periodic (110) heterostructure of alternating SrTiO3 and SrZrO3 perovskite layers, 2/2 cation-layer sequence, fully relaxed, Pc symmetry, pseudocubic axes ordered a ≤ b | PBEsol on r²SCAN+rVV10 geometries (remark: not checked against measurements) | mean Born dynamical charge of strontium in the a direction: 2.51 e | average Born dynamical charge of Sr along b: 2.51 e | avg. Sr Born effective charge (BEC, cc component): 2.52 e | mean Born dynamical charge of titanium in the a direction: 6.34 e | average Born dynamical charge of Ti along b: 6.34 e | avg. Ti Born effective charge (BEC, cc component): 5.44 e
periodic (001) heterostructure of alternating SrTiO3 and CaTiO3 perovskite layers, period of 1 and 3 cation planes, no applied stress, Pmc21, pseudocubic lattice vectors with a ≤ b | PBEsol on r²SCAN+rVV10 geometries (remark: not checked against measurements) | mean Born dynamical charge of strontium in the a direction: 2.53 e | average Born dynamical charge of Sr along b: 2.53 e | avg. Sr Born effective charge (BEC, cc component): 2.52 e | mean Born dynamical charge of calcium in the a direction: 2.47 e | average Born dynamical charge of Ca along b: 2.47 e | avg. Ca Born effective charge (BEC, cc component): 2.42 e
perovskite-phase SrHfO3 with Sn occupying 2 of the Hf sites in 8 formula units, unstressed P21/m structure, one quasi-random configuration, a ≤ b ≤ c in pseudocubic notation | PBEsol on r²SCAN+rVV10 geometries (remark: not checked against measurements) | mean Born dynamical charge of strontium in the a direction: 2.47 e | average Born dynamical charge of Sr along b: 2.54 e | avg. Sr Born effective charge (BEC, cc component): 2.53 e | mean Born dynamical charge of tin in the a direction: 4.37 e | average Born dynamical charge of Sn along b: 4.44 e | avg. Sn Born effective charge (BEC, cc component): 4.50 e